Simulation summary

| crystal | symmetry | functional | electronic density of states near the Fermi level (within about 0.4 eV) [states/eV per atom] |
|---|---|---|---|
| Mo2CuNiAl8 | P4/mmm | PBEsol | 0.195 |